We ran HSEsol on rhombohedral Bi₂FeAlO₆ [R3] (remark: not the ground state) and found that its maximum local spin moment is 4.184 μ_B. When Cd2ZnSeTe2 [P3m1] (-0.75% biaxial strain in the (0001) plane) is calculated with GGA-PBEsol (remark: without LO-TO splitting), the highest phonon wavenumber at q = 0 (without LO–TO splitting) is 191 cm-1.